| compound | space group | system | theory | remark | result |
|---|---|---|---|---|---|
| Al₈Mo₃ | C2/m | aluminum-site vacancy complexed with a carbon interstitial (V_Al–Cᵢ), vacancy on the 4i Al site whose nearest neighbor is Al at 2.68 Å, cell with β = 101° | r²SCAN + defect scattering theory | not checked against measurements; only the initial slope, as a whole at.% may add far less; may not be converged with the cell's size | Tr(Δρ0)/(3c) (c → 0) 7150 μΩ cm per at.%; dρ_0,a/dc (c → 0) 5430 μΩ cm per at.%; residual resistivity increase per at.% of defects along [010], dilute limit 9890 μΩ cm per at.%; dilute-limit defect resistivity per at.% for current along c 6230 μΩ cm per at.% |
| Al₅W | P6₃22 | aluminum-site vacancy complexed with a carbon interstitial (V_Al–Cᵢ), vacancy on the 6g Al site | PBEsol + defect scattering theory | not checked against measurements; only the initial slope, as a whole at.% may add far less | Tr(Δρ0)/(3c) (c → 0) 51.5 μΩ cm per at.% |
| CoSi₂ | Fm3̄m | Hf on Si's site near Si on Co's site | LAK + defect scattering theory | not checked against measurements | specific residual resistivity (dilute limit) 16.2 μΩ cm per at.% |
| Pd₂Al₃ | P3̄m1 | N at a vacancy of Pd near Pd on Al's site, replacing one 1a Al atom | LAK + defect scattering theory | not checked against measurements; probably only metastable against splitting into two defects | Tr(Δρ0)/(3c) (c → 0) 42.7 μΩ cm per at.% |